First-principles data

| Compound | Theory | Energy referenced to the starting point [eV] |
|---|---|---|
| Si: silicon with 3 O and 1 Si added, structure 2a663f | r²SCAN | -2.12 |